We ran DFT-r2SCAN on H₂Rb₂S (C2/c, no. 15) and found that its theoretical direct band gap is 3.837 eV.

When vanadium pentafluoride (Cc, no. 9) (under 2 GPa) is calculated with DD-r2SCANH, the theoretical direct band gap is 7.976 eV.